Calculated properties

compound, case, method, remark, bond length O-Si [Å], bond length O-Hf (to the adsorbate) [Å]
low-cristobalite SiO2 (101) facet terminated by single silanols at 4.9/nm², "surface O atom (bonded to Si, and to Hf of the adsorbate; 0.4 Å below the adsorbate-free surface's top heavy atom) beside the adsorbed product of the step Hf-O-H* + SiMe3(NMe2) → Hf-O-SiMe3* + HNMe2 (earlier: HfCl4 binds at O-H and loses Cl as HCl, then H2O replaces the grafted group's Cl with OH, releasing HCl (three times)), surface concentration Γ = 0.61 nm⁻²", r2SCAN+rVV10, the product may have lower forms, 1.61, 1.94